Computed values

Calculations on interstitial H in amorphous In-Al-Zn oxide (In:Al:Zn = 3:1:2) with r²SCAN (remark: a learned potential made the glass; not checked against measurements; in r2SCAN it would probably ionise first at some sites) yield a lowest single-hop barrier, standard deviation over sites (q = -1, H moves among the metals) of 0.39 eV.

Calculations on O interstitial in 3:1:2 (In:Ga:Zn) amorphous In-Ga-Zn oxide with HSE06 (relaxed in HSE06) (remark: a learned potential made the glass; not checked against measurements; it may sooner change its charge at most sites; a lower hop is often missed) yield a standard deviation over sites of the lowest single-hop barrier (charge 0, the O-O bond passes to another pair of O) of 0.23 eV.

With HISS, we obtain for the V_O+H complex in a-SnZnO with Sn:Zn = 1:1 (remark: a learned potential made the glass; not checked against measurements; only 4 of 12 sites gave a value) a lowest single-hop barrier, standard deviation over sites (q = +1, H moves among the metals) of 0.56 eV.

Calculations on substitutional Cl at the O site in a-InGaZnO with In:Ga:Zn = 4:2:3 with HSE06 (relaxed in HSE06) (remark: a learned potential made the glass; not checked against measurements; a lower hop is often missed; one hop doesn't show how mobile it is) yield a standard deviation over sites of the lowest single-hop barrier for Cl migration, charge +1 of 0.51 eV.

With HISS, we obtain for interstitial hydrogen in amorphous indium–gallium–tin–zinc oxide, In:Ga:Sn:Zn = 2:1:1:2 (remark: a learned potential made the glass; not checked against measurements; in r2SCAN it would probably ionise first at some sites) a lowest single-hop barrier, standard deviation over sites (q = -1, H moves among the metals) of 0.31 eV.

Calculations on H interstitial in amorphous In-Sb-O (In:Sb = 5:1) with HSE06 (remark: a learned potential made the glass; not checked against measurements; in r2SCAN it would probably ionise first at some sites) yield a lowest single-hop barrier, standard deviation over sites (q = -1, H moves among the metals) of 0.13 eV.

With HISS, we obtain for Cl at an interstitial site in a-InGaZnO4 (remark: a learned potential made the glass; not checked against measurements; a lower hop is often missed; one hop doesn't show how mobile it is) a standard deviation over sites of the lowest single-hop barrier for Cl migration, charge -1 of 0.68 eV.